TaNb<sub>3</sub>V<sub>2</sub>C<sub>3</sub> in #156 was studied in HSE06 hybrid DFT, where its N(E) within ~0.2 eV of E<sub>F</sub> equals 0.270 states/eV per atom.